First-principles data

Within mTASK, BaAl₂Ge₂O₈ (P3̄) (remark: doubtful) is found to have a directionally averaged hole effective mass (harmonic mean) of 7.709 m_0.